S2Se2VW (space group P3m1), neutral selenium-on-tungsten antisite defect (Se_W), vs. pure elements, 24 atoms/cell by vdW-DF-cx (remark: doubtful: it includes the strain energy of another functional's geometry) => E_form 5.36 eV
CIn2Te (space group R3m), neutral indium vacancy (VIn) (3-fold site), -1% biaxial strain in the (0001) plane of the ordered structure, 28-atom supercell, referenced to the pure elements by PBE+D3 => E_form 3.36 eV
Y2O3 (space group R-3c), neutral H interstitial, 30-atom cell, Y-rich by r²SCAN+D3(BJ) (remark: doubtful: it includes the strain energy of another functional's geometry) => E_form 2.30 eV
Cr2Se3 (space group R-3), neutral chromium vacancy (VCr) (site 3 of 3), in the selenium-rich limit, using a cell of 30 atoms by PET-OMat-S (machine-learned potential) => E_form 0.70 eV